crystal	symmetry	case	functional	remark	result
molybdenum phosphide	P6̄m2	Au impurity, element-rich limits at μ_i = μ_i(pure element) or where a vacancy formation energy reaches zero, other compounds neglected	r²SCAN	this method missed its lab check; this route is in doubt	Mo-rich equilibrium activation enthalpy of diffusion via V_Mo, with its most stable site as the zero of energy 7.24 eV; equilibrium activation energy for diffusion by the Mo vacancy mechanism, relative to its most stable site (P-rich limit) 4.37 eV
AlMo₃	Pm3̄n	Li impurity, element-rich limits at μ_i = μ_i(pure element) or where a vacancy formation energy reaches zero, other compounds neglected	r²SCAN	this method missed its lab check; this route is in doubt	Mo-rich equilibrium activation enthalpy of diffusion via V_Mo, with its most stable site as the zero of energy 6.76 eV; equilibrium activation energy for diffusion by the Mo vacancy mechanism, relative to its most stable site (Al-rich limit) 5.67 eV